First-principles data

Formula; Theory; Remark; Segregation energy referenced to the solute's lowest-energy site in bulk Ru (negative values favor segregation) [eV]
Rh grain-boundary diffusion in the (10-11)[1-210] symmetric tilt GB of HCP Ru; GGA-PBEsol; the same calculation in r2SCAN missed its lab check; -0.03